DFT results

r2SCAN molecular dynamics gives the recoil ejection of H2S from the surface of single-layer MoS2 loaded with 8.6 nm⁻² of added H (kick along the outward normal to the group H2S as a whole, which has 1 S-Mo bond to the surface and whose S lies 0.66 Å below the highest atom, 1.40 nm² cell at 0 K, one trajectory after a recoil of 0.1942 eV) a rise of the H2S (at 57.99 fs) of 0.510 Å, a rise of the H2S (at 130.59 fs) of 1.01 Å, a rise of the H2S (at 185.59 fs) of 1.52 Å, a rise of the H2S (at 225.19 fs) of 2.01 Å, a rise of the H2S (at 260.39 fs) of 2.5 Å and a rise of the H2S (at 297.79 fs) of 3.02 Å.